Simulation summary

copper zinc tin sulphide in I-4 by DFT-HSE06 → magnetic moment per atom 0.00 μB per atom